Simulation summary

gaseous SbMe2(NHtBu), name: (tert-butylamido)dimethylantimony; PBE0-D3(BJ)//ωB97X-D3(BJ) (remark: not checked against measurements); vertical ionization potential: 7.97 eV; adiabatic ionisation energy: 7.21 eV
gaseous FeCl2(CO)2, name: dicarbonyldichloroiron; CCSD(T)//ωB97X-D3(BJ) (remark: not checked against measurements); vertical ionization potential: 9.08 eV
gaseous Mg(OH)(dmap), name: (1-dimethylamino-2-propoxo)(hydroxo)magnesium; r²SCAN-D4//ωB97X-D3(BJ) (remark: not checked against measurements); vertical ionization potential: 8.23 eV; first adiabatic ionization energy (cation relaxes to a rearranged structure): 7.70 eV
gaseous Cr(CO)4(NCMe), name: (acetonitrile)tetracarbonylchromium; B2GP-PLYP-D3(BJ)//ωB97X-D3(BJ) (remark: not checked against measurements; the double hybrid and the other functionals disagree; this method's vertical and adiabatic electronic energies are in an impossible order, so at least one is poor); vertical ionization potential: 8.06 eV
gaseous Zr(NMe2)2, name: bis(dimethylamido)zirconium; CCSD(T)//ωB97X-D3(BJ) (remark: not checked against measurements; a ground state's spin is unsure); vertical ionization potential: 5.65 eV; adiabatic ionisation energy: 5.48 eV; electron affinity at the fixed neutral geometry: 0.33 eV; adiabatic EA: 0.45 eV
gaseous Ti(SiMe3)(OMe)3, name: trimethoxo(trimethylsilyl)titanium; ωB97M-V//ωB97X-D3(BJ) (remark: not checked against measurements); vertical ionization potential: 7.65 eV; first adiabatic ionization energy (cation relaxes to a rearranged structure): 5.22 eV; adiabatic EA: 0.73 eV; VDE (anion): 1.61 eV
gaseous GeH3(NHtBu), name: (tert-butylamino)germane; CCSD(T)//ωB97X-D3(BJ) (remark: not checked against measurements); vertical ionization potential: 8.64 eV; adiabatic ionisation energy: 8.08 eV
gaseous Y(vinyl)3, name: trivinylyttrium; ωB97M-V//ωB97X-D3(BJ) (remark: not checked against measurements); vertical ionization potential: 8.87 eV; first adiabatic ionization energy (cation relaxes to a rearranged structure): 5.20 eV; adiabatic EA: 0.20 eV; VDE (anion): 0.67 eV
gaseous Hf(CF3)(NMe2)3, name: tris(dimethylamido)(trifluoromethyl)hafnium; ωB97M-V//ωB97X-D3(BJ) (remark: not checked against measurements); vertical ionization potential: 8.41 eV; first adiabatic ionization energy (cation relaxes to a rearranged structure): 6.06 eV
gaseous Ru(PF3)5, name: pentakis(trifluorophosphine)ruthenium; ωB97M-V//ωB97X-D3(BJ) (remark: not checked against measurements); vertical ionization potential: 9.09 eV; adiabatic ionisation energy: 7.77 eV; adiabatic EA: 1.29 eV; VDE (anion): 2.94 eV
gaseous WCl5(py), name: pentachloro(pyridine)tungsten; B2GP-PLYP-D3(BJ)//ωB97X-D3(BJ) (remark: not checked against measurements); vertical ionization potential: 7.70 eV; adiabatic ionisation energy: 7.59 eV; electron affinity at the fixed neutral geometry: 2.71 eV; adiabatic EA: 3.00 eV; VDE (anion): 3.18 eV
gaseous Sb(SMe)3, name: tris(methanethiolato)antimony; r²SCAN-D4//ωB97X-D3(BJ) (remark: not checked against measurements); vertical ionization potential: 8.00 eV; adiabatic ionisation energy: 7.69 eV; adiabatic EA: 0.88 eV; VDE (anion): 1.94 eV